With optB88-vdW//r²SCAN+rVV10, we obtain for tris(methylcyclopentadienyl)yttrium adsorbed on a full inhibitor layer of butanethiol (bound by BuSH + OH* → C4H9S* + H2O; 3.3 per nm²) on amorphous HfO2 surface bearing 6.7 OH groups per nm² (A = 1.19 nm² per cell) (remark: not checked against measurements; crowded by its periodic images; one patch of a glass that a learned potential made) an E_ads of the molecule (negative = bound) of -1.26 eV.

Calculations on the reaction MoCl5 → MoCl4* + Cl* at a full inhibitor layer of hexanethiol (bound by HexSH → C6H13S* + ½ H2; 5.6 per nm²), less one molecule per cell, on bare TiN(100) surface (cell footprint 1.78 nm², gas pressure set to 10 Pa) with transition-state theory on optB88-vdW//r²SCAN+rVV10 (remark: not checked against measurements; from a constrained structure, not a true saddle; other bonds change too; the inhibitors move aside, over an unknown barrier; the top may be a constrained point on the way into the layer; with estimated vibrations) yield a log10 of the reverse rate constant in s⁻¹ at 400 °C of -7.2.

Calculations on the reaction O-H* + Mo(NtBu)2(NMe2)2 → O-Mo(NtBu)(NHtBu)(NMe2)2* (Mo(NtBu)2(NMe2)2 = bis(tert-butylimido)bis(dimethylamido)molybdenum) on disordered RuO2 layer on Ru(0001), with 3.8 OH per nm² (a model of ruthenium's native oxide) (1.57 nm² cell) with r²SCAN+rVV10 (remark: a structure isn't fully relaxed; its electronic state is in doubt; one patch of a glass that a learned potential made) yield a H–N separation at the saddle point for the bond that forms of 1.24 Å, a Mo–O separation at the saddle point for the bond that forms of 2.07 Å, an O–H separation at the saddle point for the bond that breaks of 1.24 Å and a lower bound on the imaginary frequency of the transition state of 975 1/cm.

Calculations on MoF6 adsorbed on a full inhibitor layer of butanal (bound by butanal → C4H7O* + ½ H2; 5.9 per nm²) on pristine Mo(110) (cell footprint 1.54 nm², gas pressure set to 10 Pa) with transition-state theory on rev-vdW-DF2//r²SCAN+rVV10 (remark: not checked against measurements; each molecule is taken to wait as the bound ion; the adsorbed precursor is ionized, so this holds only at about one per cell; with estimated vibrations) yield a log10 of the equilibrium site occupancy (fraction of sites) by the intact molecule at 400 °C, neglecting reactions of -2.3.